Calculated properties

bare anatase TiO2(101), band of the Ti-O stretch of O bonded to Hf and two Ti (mixed with the symmetric Hf-O stretch of O bonded to Hf and two Ti; one mode per cell) at the reacting site after the step HfCl4 → HfCl3* + Cl*, 1.2 nm² cell by r²SCAN+rVV10 (remark: not checked against measurements; the product may have lower forms) => IR intensity per cell with the field normal to the surface 150 km/mol